Calculated properties

Calculations on the (111) face of fcc copper (thickness t = 4.1 Å) with PBE+D3 yield an electronic DOS in a window of about ±0.2 eV centered on the Fermi energy of 0.343 states/eV per atom.
With GGA-PBEsol, we obtain for Sb substituting for Cd (site 4 of 4) in Cd4HgTe5 [Cm] (1 in 12) a computed energy gap between occupied and unoccupied states of 0.000 eV.